DFT results

Q: What does r2SCAN+SOC give for HgAg2Pd4 in Immm?
A: The average volume per atom is 16.2 Å³ per atom.

Q: What does EAM (force field) give for Co2AgCu in R-3m?
A: The average volume per atom is 13.0 Å³ per atom.